{"formula": "elemental silicon-I", "case": "S_Si–V_Si pair, charge -1, spin 1/2, about Cs symmetry, nucleus: Si with 4 Si at 2.37 to 2.43 Å, 2.43 Å from the atom with the most spin, mean of 2 alike", "xc": "PBEsol on HSE06 geometries", "remark": "not a gapped ground state in this method; sensitive to the k-mesh", "atomic spin population (Voronoi partitioning) [electrons]": 0.030}